Simulation summary

PBEsol run on ZrTi3Si3Ge (Pm), +1.6% biaxial strain in the (001) plane finished: length of lattice vector a = 5.163 Å, cell parameter along the b axis = 3.744 Å, unit cell dimension c = 6.546 Å, calculated density = 5.140 g/cm^3, mean distance to the closest neighbouring atom = 2.544 Å, min. Zr–1NN distance = 2.648 Å